DFT results

Calculations on YScTe2 (Pmma) with DFT-r2SCAN yield an energy above competing phases of 27 meV/atom and a states at Fermi level of 0.64 per eV per atom. Calculations on Zn2CoGa3O8 (R-3m) (temperature: 300) with Boltzmann equation in r2SCAN yield a mean lattice thermal conductivity in r2SCAN at 300 K of 27.1 W/(m K), a lattice thermal conductivity in its worst direction at 300 K by the Boltzmann equation in r2SCAN of 26.63 W/(m K), a ratio of the best direction's lattice thermal conductivity to the worst's at 300 K by the Boltzmann equation in r2SCAN of 1.05, a mean width of the phonons, as a share of their frequency, at 300 K by the Boltzmann equation in r2SCAN of 1.08 % and a share of the lattice thermal conductivity that is tunnelling between modes at 300 K by the Boltzmann equation in r2SCAN of 1.55 %. With r2SCAN+U, we obtain for KFePtO4 (Pnma) a bulk modulus of 58 GPa. With DFT-PBEsol, we obtain for MgPdCu2AuBi (Cm) a bulk modulus of 113 GPa.